Computed values

## near-interface Si vacancy, SiO₂ on the polar faces of 4H SiC, model no. 3, Si-face (0001) 4H-SiC/SiO₂ interface 1, 0.6 Å into the 4H-SiC, 3C+1O coordination
HISS results
remark: one site in one model; includes a wider rearrangement of the stack; the same calculation in HSE06 missed its lab check
effective correlation energy U (charge -2): 0.95 eV
effective correlation energy U (charge -3): 0.69 eV

## S-on-O substitution near the interface between an amorphous HfO₂ overlayer and a MoS₂ monolayer, d = 1.4 Å from interface 2 into a-HfO₂, local coordination 3 × Hf
HSE06+D3(BJ) results
remark: one site in one model; includes a wider rearrangement of the stack; not converged with the cell's size; an unsure charge correction; its depth differs with its charge; this method missed its lab check
effective correlation energy U (charge +5): -0.53 eV